Computed values

compound & case & theory & remark & shortest bond length Ti-Si [Å] & longest bond length Ti-Si [Å] & bond length Ti-Cl (to the adsorbate) [Å] \\
\hline
bare C54-phase TiSi2(001) & surface Ti atom (bonded to 8 Si, and to Cl of the adsorbate; 0.1 Å above the adsorbate-free surface's top heavy atom) beside reacted ClF3 (split into Cl (on Ti) and 3 × F (on Ti)), 0.64 nm⁻² coverage & r²SCAN+rVV10 & the thin slab distorts; the surface is metastable, as it has a lower form; other products may be lower & 2.64 & 2.91 & 2.25 \\